Calculated properties

We ran r2SCAN on Al$_3$Pt [Pmmn] and found that its computed band gap is 0.00 eV.
When Ag$_2$Ca$_3$Ge [P4/mmm] is calculated with PBEsol, the resistivity times mean free path, ρλ (along c) is 25.30 10⁻¹⁶ Ω m².